| Compound | Symmetry | Case | Method | Remark | Result |
|---|---|---|---|---|---|
| trigonal Pb3Zn3(TeO6)(PO4)2 | P321 | - | DFT (r2SCAN) | - | square root of the per-axis mean-square displacement (MSD) of Pb at 0 K 0.037 Å; square root of the per-axis mean-square displacement (MSD) of Zn at 0 K 0.043 Å; square root of the per-axis mean-square displacement (MSD) of P at 0 K 0.043 Å; square root of the per-axis mean-square displacement (MSD) of Te at 0 K 0.031 Å; square root of the per-axis mean-square displacement (MSD) of O at 0 K 0.063 Å |
| triclinic Cu2MnTi3(PO4)6 | P1 | - | r2SCAN+U | - | density of states at the Fermi level 0.22 per eV per atom; γ_band 18.4 mJ/(mol K²) |
| orthorhombic La2Ga | Immm | - | DFT (r2SCAN) | - | E_form -0.43 eV/atom |
| orthorhombic Sr2IrO3 | Immm | 193Ir Mössbauer resonance | DFT (r2SCAN) | - | quadrupole splitting ΔE_Q of Ir -1.18 mm/s; iridium electric field gradient (V_zz) -7.64 ×10²¹ V/m²; EFG asymmetry parameter η at the Ir site 0.06 |
| monoclinic Mg4PtAg | C2/m | - | DFT (r2SCAN) | - | platinum electric field gradient (V_zz) -5.28 ×10²¹ V/m²; EFG asymmetry parameter η at the Pt site 0.54 |
| tetragonal CeSnOS2 | P4/nmm | - | DFT (r2SCAN) | - | 5p orbital population per Sn atom (occupied states) 1.4; centre of gravity of the occupied Sn 5p states with respect to the Fermi energy -3.82 eV; 2p orbital population per O atom (occupied states) 4.6; centre of gravity of the occupied O 2p states with respect to the Fermi energy -4.20 eV; 3p orbital population per S atom (occupied states) 4.6; centre of gravity of the occupied S 3p states with respect to the Fermi energy -3.09 eV |
| rhombohedral IrSe2F | R3m | - | r2SCAN+rVV10 | - | iridium electric field gradient (V_zz) 18.1 ×10²¹ V/m²; EFG asymmetry parameter η at the Ir site 0.00; absolute value of the nuclear quadrupole coupling constant of iridium 358 MHz; maximum iridium nuclear quadrupole resonance (NQR) frequency 179 MHz |
| SrCaZnP2 | Cmc21 | - | r2SCAN with spin–orbit coupling | The undoped crystal's own electrons and holes change the coefficient by 10 μV/K or more up to 10¹⁸ per cm³ at 600 K and up to 10¹⁹ at 900 K, and the second set's often at heavier doping and lower temperature too. Those values hang on the gap, and on giving electrons and holes the same relaxation time. r2SCAN usually makes a gap too narrow. HSE06 gives these bands a gap of 0.99 eV | S (undoped, 900 K) 8 μV K⁻¹ |
| tetragonal V2CrFe | P4/mmm | - | DFT (r2SCAN) | - | spin-wave stiffness 9320 meV Å²; exchange stiffness coefficient 38 pJ/m |
| skutterudite ThOs4As12 | - | evaluated at temperature T = 300 K | DFT (r2SCAN) | - | median mean free path of heat-carrying phonons 24 nm; median heat-carrier lifetime 11 ps |
| tetragonal Fe2Co2NiIrAl2 | P-4m2 | - | DFT (r2SCAN) | - | iridium electric field gradient (V_zz) -3.53 ×10²¹ V/m²; EFG asymmetry parameter η at the Ir site 0.00; absolute value of the nuclear quadrupole coupling constant of iridium 69.6 MHz; maximum iridium nuclear quadrupole resonance (NQR) frequency 34.8 MHz |
| monoclinic CoNi2Ir | P2/m | - | DFT (r2SCAN) | - | EFG asymmetry parameter η at the Co site 0.30; iridium electric field gradient (V_zz) 5.31 ×10²¹ V/m²; EFG asymmetry parameter η at the Ir site 0.43 |